At the r2SCAN level, the nitrogen-on-oxygen substitutional defect in InGaZnO4 (amorphous, low density, 5.53 g/cm³) (O site originally coordinated by Zn (1.96 Å) and two In (2.05 and 2.07 Å)) (remark: a learned potential made the glass; not checked against measurements, and a related check on crystals missed; the RPA puts such levels lower in energy; one site in one model; includes a lasting rearrangement of the glass) shows a (1+/1-) CTL below the CBM of 0.86 eV.